Simulation summary

* molybdenum nitride (MoN) (space group P31c, no. 159), Mg at the Mo position (MgMo) (site 1 of 2), 1 of 24 replaced: r2SCAN+SOC N(E) within ~0.4 eV of E_F 0.377 states/eV per atom